Computed values

crystal, symmetry, theory, shortest Sb nearest-neighbour distance [angstrom], longest Sb bond length in the first coordination shell [angstrom]
monoclinic ordered In0.8Ga0.2As0.6Sb0.4, #8, PBEsol, 2.652, 2.815
monoclinic ordered GaSb0.75As0.25, #8, PBE, 2.641, 2.704
monoclinic ordered Sn0.5Ge0.5Sb2Se4, #8, PBEsol, 2.620, 3.211